We ran DFT (r2SCAN) on Ta₂W₄Mo (Cm) and found that its density of states within about 0.4 eV of the Fermi level is 0.416 states/eV per atom.